{"formula": "zinc sulphide", "sg": "No. 216", "case": "substitutional Hg on the Zn site at the (111) intrinsic stacking fault, net charge 0 e", "xc": "PBEsol on r2SCAN geometries", "remark": "not checked against measurements", "segregation energy (on the site nearest the fault plane, negative if bound) [eV]": -0.009, "segregation energy (on the lowest site near the fault, negative if bound) [eV]": -0.011}
{"formula": "free-standing TiO2 in the rutile structure (P42/mnm, (110) slab, thickness = 6 cation layers)", "case": "2×1 cell, bare faces, 2 gallium in place of titanium and 1 oxygen vacancy per 38 Å² cell, dopants in the middle layers", "xc": "PBEsol on r2SCAN+rVV10 geometries", "remark": "not checked against measurements", "solution energy (taking up β-Ga2O3 and giving off rutile TiO2) [eV per Ga]": 0.843, "magnitude of the change on doping in the vacuum-level step [eV]": 0.36}
{"formula": "amorphous In-Zn-O with In:Zn = 2:1", "case": "In atom (bonded to 6 O; 3.99 Å from the defect) at an O vacancy (charge 0; the missing O was bonded to 3 In; nearest metals In at 1.9 Å, In at 2.0 Å, In at 2.5 Å, Zn at 3.0 Å and Zn at 3.1 Å)", "xc": "HSE06 on r2SCAN geometries", "remark": "such values missed their lab check, which had only other elements; a learned potential made the glass", "quadrupole coupling C_Q of ¹¹⁵In [MHz]": -234}
{"formula": "β-Si3N4(0001) with 6.0 NH2 and 6.0 NH per nm²", "case": "reaction Si-N-H* + TaCl5 → Si-N-TaCl4* + HCl (next cycle's ligand exchange; following N-H* + SiCl4 → N-SiCl3* + HCl and then N-SiCl3* + NH3 → N-SiCl2(NH2)* + HCl and then N-SiCl2(NH2)* + NH3 → N-SiCl(NH2)2* + HCl and then N-SiCl(NH2)2* + NH3 → N-Si(NH2)3* + HCl; the grafted Si is bonded to one NH of the surface), 1.50 nm² cell", "xc": "r2SCAN+rVV10", "remark": "not checked against measurements", "adsorption energy before reaction (negative if bound) [eV]": -1.86, "reaction energy (from the separated reactants to the separated products) [eV]": -0.67, "reaction energy (from the separated reactants to the separated products, at the best site found) [eV]": -0.78, "reaction energy (from the separated reactants to the adsorbed products, before desorption) [eV]": -1.04, "desorption energy of the gaseous product [eV]": 0.37}
{"formula": "zirconium silicate", "sg": "No. 141", "case": "yttrium-yttrium pair (Y(Zr)–Y(Zr)), charge -1, spin 1/2, about Cs symmetry, nucleus: Zr with 8 O at 2.12 to 2.30 Å, 4.1 Å from the atom with the most spin", "xc": "r2SCAN on HSE06 geometries", "remark": "the isotropic part is numerically unsure by about 3 MHz; the isotropic part lacks core polarization; in a test radical the isotropic part was over 25% off the all-electron value", "isotropic ⁹¹Zr hyperfine coupling a [MHz]": 1.48}
{"formula": "B diffusion along the (10-12)[1-210] symmetric tilt grain boundary in hcp Ru", "xc": "r2SCAN", "remark": "this method missed its lab check", "migration barrier of the interstitial B (along [1-210]) [eV]": 0.86, "migration barrier of the interstitial B (along [10-1-1]) [eV]": 2.50}
{"formula": "zinc-blende aluminum arsenide", "sg": "No. 216", "case": "silicon-carbon pair (Si(Al)–C(As)), charge 0, C3v symmetry, local vibrational mode: the 4th highest of 5 found about its light atoms, 2-fold degenerate, in a phonon gap", "xc": "r2SCAN", "remark": "further local modes may be missing", "share of the mode's kinetic energy (on a nearby As, the lower in share of 2 such)": 0.03}
{"formula": "HF-mediated Si–N bond cleavage in the Si(NH2)2(OH)-NHSiH3 cluster model of SiN_x in water", "case": "associative alternative to the lowest reaction path identified, at 1 M etchant with 6 more explicit waters", "xc": "LC-ωPBE-D3(BJ)/SMD//B3LYP-D4", "remark": "this method missed its lab check; rough, as a constrained structure stands in for a saddle; ωB97M-V's Si-N barriers are far below those from measured etch rates", "Gibbs energy barrier at 25 °C (largest rise from the reactants or any minimum reached first) [kJ/mol]": 50.1}